DFT results

When silicon substituted for carbon near the interface of SiO₂ with the (112̄0) face of 4H-SiC (6.8 Å past interface 2 into 4H-SiC, position bonded to 4 silicon atoms) is calculated with HSE (remark: one site in one model; this method missed its lab check), the E(+1/0) − E_V in terms of the 4H-SiC valence band edge is 0.26 eV, the +1/0 transition level below the CBM of 4H-SiC is 2.87 eV, the E_t − E_v (+1/0), a-SiO₂ is 2.40 eV and the trap depth below the conduction band of amorphous SiO₂, +1/0 transition is 5.07 eV.